{"compound": "amorphous InGaZnO4 with a low mass density of 5.53 g cm⁻³", "system": "O atom (bonded to 2 In, 1 Ga and 1 Zn; 3.28 Å from the defect) at an O vacancy (charge 0; the missing O was bonded to 2 In and 2 Ga; nearest metals Ga at 1.7 Å, In at 1.8 Å, In at 2.4 Å, Ga at 2.5 Å and In at 3.3 Å)", "method": "r2SCAN", "remark": "not checked against measurements; a learned potential made the glass; with the core hole its sign may differ", "initial-state O 1s binding-energy shift (relative to its element's mean in the defect-free film) [eV]": 0.02, "initial-state O 1s binding-energy shift (relative to the same atom without the defect) [eV]": -0.12}